Calculated properties

formula, symmetry, system, method, remark, computed smallest direct gap [eV]
intermetallic HfTiNi₂Sn₂, Pmn2₁, biaxially strained by +4.5% in the (100) plane, HSE03, doubtful: the gap is so narrow that the bands may be crossed or inverted, 0.090
Zn₃HgSe₂Te₂, Pmm2, biaxially strained by +0.5% in the (001) plane, HSE06@PBE, -, 1.100
Al₂AsSb, P-4m2, -, PBEsol0, -, 2.003
barium strontium hafnium oxide BaSrHf₂O₆, P4/mmm, -, r2SCAN, -, 4.328
InGa2P3, I-4m2, -2.4% uniaxial strain along [100], HSE06@PBE, -, 1.890
YAlO₃ (yttrium orthoaluminate), R-3c, -, PBE0@PBE, -, 7.818
Ba2CaMoO6, Fm-3m, +1.5% biaxial strain in the (001) plane, HSE06@PBE, -, 3.895
Ga₂SeS, -, "freestanding sheet, +4.5% equibiaxial in-plane strain", PBE+D3(BJ), -, 1.429